Simulation summary

AgBi3O2(PO4)2 (P1), Bi on Ag's site | r2SCAN with HSE06 band edges (remark: further charges may be stable) | zero phonon line (hole capture at charge +1): 2.61 eV | relaxation energy (hole capture at charge +1): 1.28 eV | mean phonon energy (hole capture at charge +1): 42 meV | lower bound on the Huang Rhys factor (hole capture at charge +1): 30.7 | classical barrier to nonradiative capture (hole capture at charge +1): 0.34 eV | emission peak if radiative (hole capture at charge +1): 1.33 eV
α-Ga4GeO8 (C2/m), N on O's site, site 4i at 0.11 0 0.7 | r2SCAN with HSE06 band edges | zero phonon line (hole capture at charge -1): 2.69 eV | relaxation energy (hole capture at charge -1): 1.01 eV | mean phonon energy (hole capture at charge -1): 58 meV | lower bound on the Huang Rhys factor (hole capture at charge -1): 17.3 | classical barrier to nonradiative capture (hole capture at charge -1): 0.71 eV | emission peak if radiative (hole capture at charge -1): 1.69 eV
anhydrite (CaO4S) (Cmcm), Cu_{i} | r2SCAN with HSE06 band edges (remark: further charges may be stable) | zero phonon line (hole capture at charge -1): 5.04 eV | relaxation energy (hole capture at charge -1): 1.90 eV | mean phonon energy (hole capture at charge -1): 50 meV | classical barrier to nonradiative capture (hole capture at charge -1): 1.30 eV | emission peak if radiative (hole capture at charge -1): 3.14 eV | emission width at 300 K (hole capture at charge -1): 0.84 eV
CaO8V2Zr (I-4m2), Ho_{Ca} | r2SCAN with HSE06 band edges (remark: further charges may be stable) | zero phonon line (hole capture at charge 0): 3.51 eV | relaxation energy (hole capture at charge 0): 0.99 eV | mean phonon energy (hole capture at charge 0): 88 meV | lower bound on the Huang Rhys factor (hole capture at charge 0): 11.3 | classical barrier to nonradiative capture (hole capture at charge 0): 1.60 eV | emission peak if radiative (hole capture at charge 0): 2.52 eV
Li8N2Se (I4_1md), Si_{N} | r2SCAN with HSE06 band edges (remark: further charges may be stable) | zero phonon line (hole capture at charge -1): 2.25 eV | relaxation energy (hole capture at charge -1): 0.63 eV | mean phonon energy (hole capture at charge -1): 68 meV | lower bound on the Huang Rhys factor (hole capture at charge -1): 9.2 | classical barrier to nonradiative capture (hole capture at charge -1): 1.06 eV | emission peak if radiative (hole capture at charge -1): 1.63 eV
BaGeO6Te (P312), Ge_{Te} | r2SCAN with HSE06 band edges | zero phonon line (electron capture at charge -1): 2.60 eV | relaxation energy (electron capture at charge -1): 1.78 eV | mean phonon energy (electron capture at charge -1): 64 meV | lower bound on the Huang Rhys factor (electron capture at charge -1): 27.9 | classical barrier to nonradiative capture (electron capture at charge -1): 0.09 eV
GaN, Zn_{Ga} | hybrid DFT (HSE06) (remark: further charges may be stable) | zero phonon line (electron capture at charge 0): 2.83 eV | relaxation energy (electron capture at charge 0): 0.35 eV | mean phonon energy (electron capture at charge 0): 60 meV | lower bound on the Huang Rhys factor (electron capture at charge 0): 5.8 | classical barrier to nonradiative capture (electron capture at charge 0): 4.47 eV | emission peak if radiative (electron capture at charge 0): 2.49 eV
AlN, As_{N} | r2SCAN with HSE06 band edges | zero phonon line (electron capture at charge +1): 4.15 eV | relaxation energy (electron capture at charge +1): 0.63 eV | mean phonon energy (electron capture at charge +1): 75 meV | lower bound on the Huang Rhys factor (electron capture at charge +1): 8.4 | classical barrier to nonradiative capture (electron capture at charge +1): 4.92 eV | emission peak if radiative (electron capture at charge +1): 3.52 eV
RbSb2 (C2/m), Te on Sb's site, site 4i at 0.43 0 0.18 | r2SCAN+rVV10 with HSE06 band edges | zero phonon line (hole capture at charge -1): 0.45 eV | relaxation energy (hole capture at charge -1): 0.32 eV | mean phonon energy (hole capture at charge -1): 5 meV | lower bound on the Huang Rhys factor (hole capture at charge -1): 61.3 | classical barrier to nonradiative capture (hole capture at charge -1): 0.01 eV
Mg2NF (I41/amd), Li on Mg's site | r2SCAN with HSE06 band edges (remark: further charges may be stable) | zero phonon line (electron capture at charge 0): 2.44 eV | relaxation energy (electron capture at charge 0): 0.92 eV | mean phonon energy (electron capture at charge 0): 62 meV | lower bound on the Huang Rhys factor (electron capture at charge 0): 14.9 | classical barrier to nonradiative capture (electron capture at charge 0): 0.63 eV | emission peak if radiative (electron capture at charge 0): 1.52 eV
As3Ca4 (Pbam), O_{As}, on the 4g position, fractional coordinates 0.14, 0.86, 0 | r2SCAN+rVV10 with HSE06 band edges (remark: further charges may be stable) | zero phonon line (hole capture at charge 0): 0.90 eV | relaxation energy (hole capture at charge 0): 0.53 eV | mean phonon energy (hole capture at charge 0): 22 meV | lower bound on the Huang Rhys factor (hole capture at charge 0): 24.0 | classical barrier to nonradiative capture (hole capture at charge 0): 0.06 eV
LiMg2RuH7 (P63/mmc), interstitial Li | r2SCAN with HSE06 band edges | zero phonon line (hole capture at charge 0): 4.19 eV | relaxation energy (hole capture at charge 0): 0.45 eV | mean phonon energy (hole capture at charge 0): 107 meV | lower bound on the Huang Rhys factor (hole capture at charge 0): 4.2 | classical barrier to nonradiative capture (hole capture at charge 0): 7.83 eV | emission peak if radiative (hole capture at charge 0): 3.74 eV